First-principles data

## baddeleyite-type HfO₂, Al–Ti defect pair (Al_Hf–Ti_Hf), charge 0, spin 1/2, about C1 symmetry, nucleus: O with 1 Al at 2.10 Å, 1 Ti at 2.24 Å and 1 Hf at 2.26 Å, with the most spin
r²SCAN on HSE06 geometries results
remark: a lower, rearranged state exists
nuclear quadrupole coupling constant of ¹⁷O: -12.8 MHz
net unpaired spin inside the atomic Voronoi polyhedron: 0.810 electrons